According to PBEsol+DMFT, HfVGa (P4/nmm) has a computed band-gap energy of 0.00 eV.

At the DFT-r2SCAN level, the SrScPt2Zn(100) surface (I-4m2) (6.3 Å film) shows a specific surface energy of 1.13 J/m^2.

At the HISS level, the MgCd2Hg2Te5(010) surface (Imm2) (9.2 Å film) shows a VBM depth below vacuum of 5.90 eV.

According to DFT-r2SCAN, a Sb_S center in BeCd3S4 (P-43m) (1 in 16) has a total spin magnetic moment of the cell of 1 Bohr magnetons and a max. atomic spin moment m_s of 0.210 Bohr magnetons.

According to DFT-HSE06, GaB4P5 (Imm2) has a computed largest spacing between adjacent energy levels near the Fermi level of 1.044 eV and a computed energy of the lowest unoccupied state relative to the highest occupied state of 1.044 eV.

According to PBEsol+SOC, MnFe4Ni5 (P4/m) has a density of states N(E) averaged over approximately E_F ± 0.2 eV of 0.933 states/eV per atom, a max. atomic spin moment m_s of 2.584 Bohr magnetons and a highest atom-resolved orbital moment m_L in absolute value of 0.049 Bohr magnetons.

At the DFT (LDA) level, a Va_Se^× center (site 3 of 4) in MoVS2Se2 (Pm) (24-atom cell) shows a density of states N(E) averaged over approximately E_F ± 0.4 eV of 0.244 states/eV per atom, a total spin magnetic moment of the cell of 0.000 Bohr magnetons and a max. atomic spin moment m_s of 0.000 Bohr magnetons.

At the DFT-HSE06 level, a Pt_Rh^× center in CdPtRh2O6 (Cmmm) (30-atom cell) shows a density of states N(E) averaged over approximately E_F ± 0.4 eV of 0.325 states/eV per atom.

At the HISS level, the (11-20) surface of CsScCdBr6 (P312) (14.0 Å film) shows a computed direct band gap of 4.743 eV.

According to DFT-PBEsol, a Zr_Nb center in NbAu2 (I4/mmm) (1 in 9) has a substitution energy of -0.99 eV.

According to DD-RSH-CAM, CaB2S4 (Cc) has a computed largest spacing between adjacent energy levels near the Fermi level of 4.370 eV and a computed energy of the lowest unoccupied state relative to the highest occupied state of 4.370 eV.

At the DFT-HSE06 level, a Pt_Mn center (4-fold site) in YMn7O12 (Im-3) (1 in 14) (remark: not the ground state) shows a density of states N(E) averaged over approximately E_F ± 0.4 eV of 0.100 states/eV per atom, a near-E_F spin polarization of 100 %, a total spin magnetic moment of the cell of 51 Bohr magnetons and a max. atomic spin moment m_s of 3.670 Bohr magnetons.